Simulation summary

PBEsol on HSE06 geometries gives a Si dangling bond (backed by three O) with added O (charge -1; 3.0 Å into the amorphous SiO2 from the interface; nearest its centre are O at 0.8 Å, Si at 0.8 Å and H at 1.6 Å) in a stack of SiO2 on Si(001) (remark: atoms' shifts narrowly missed their lab check; one small model of the interface; a bond of the stack has broken) an initial-state Si 2p binding-energy shift caused by the defect (one atom 0.8 Å from the defect's centre) of -0.85 eV, an initial-state O 1s binding-energy shift caused by the defect (one atom 2.0 Å from the defect's centre) of -0.96 eV, an initial-state O 1s binding-energy shift caused by the defect (one atom 2.1 Å from the defect's centre, the lower in value of 2 sorts there) of -0.79 eV, an initial-state O 1s binding-energy shift caused by the defect (one atom 2.1 Å from the defect's centre, the higher in value of 2 sorts there) of -0.70 eV, an initial-state O 1s binding-energy shift caused by the defect (one atom 2.9 Å from the defect's centre) of -3.05 eV and an initial-state Si 2p binding-energy shift caused by the defect (one atom 3.5 Å from the defect's centre, the lower in value of 2 sorts there) of -0.77 eV.